Task: estimate the r2SCAN+U result for a (100)-oriented cubic iron(III) fluoride surface (No. 221) (top layer half a layer of F, then FeF<sub>2</sub>).
Answer: calculated energy gap at the surface 2.92 eV

Task: estimate the r2SCAN+U result for a (001)-oriented monoclinic Fe(TeO<sub>3</sub>)F surface (No. 14) (top layer F, then FeO).
Answer: calculated energy gap at the surface 2.56 eV